Calculated properties

r²SCAN with HSE06 band edges run on CdS (0001) with a ZrNi₂Ga overlayer (remark: this method failed its lab check) finished: n-type Schottky barrier height = -0.44 eV, p-type Schottky barrier height = 2.61 eV
a dielectric-dependent hybrid with spin–orbit coupling run on KTa0.5Nb0.5O3/SrSnO3 on SrSnO3(001) finished: VBO (KTa₀.₅Nb₀.₅O₃ − SrSnO₃) = 0.642 eV, calculated band gap E_g of KTa₀.₅Nb₀.₅O₃ = 3.181 eV, calculated band gap E_g of SrSnO₃ = 4.281 eV
r²SCAN+rVV10 with HSE06 band edges run on film of BaO (100) on BaCu₂O₂ (001) finished: VBO (BaO − BaCu₂O₂) = -1.01 eV, CBO (BaO − BaCu₂O₂) = -0.37 eV
hybrid DFT (HSE06) run on H_i at the Ge/Si(001) heterointerface, 1.69 × 10¹⁴ atoms per square centimeter finished: energy of segregation from the silicon interior to the interface = -0.09 eV, energy of segregation from the germanium interior to the interface = -0.25 eV, solute energy difference (germanium interior minus silicon interior) = 0.16 eV